MnGeF6 (R-3) was studied in HSE, where its computed band gap equals 5.25 eV.